trigonal MoTiSTe3 (No. 156), uniaxial strain ∥ [0001]: -1.5% by rev-vdW-DF2 → volume 24 Å³ per atom
tetragonal NbBiBa2O6 (No. 123), at 8 GPa by PW91 → volume 15 Å³ per atom